## NbFeRuAl (F-43m)
r²SCAN results
mean phonon frequency: 240 cm-1
Debye temperature of the mean phonon frequency: 461 K
widest phonon gap: 31 cm-1
zero point energy: 44.7 meV/atom
isochoric specific heat at 298 K: 0.320 J/(g K)

## SnSbF5 (Cc)
r²SCAN results
mean phonon frequency (Sn): 119 cm-1
mean phonon frequency (Sb): 154 cm-1
mean phonon frequency (F): 242 cm-1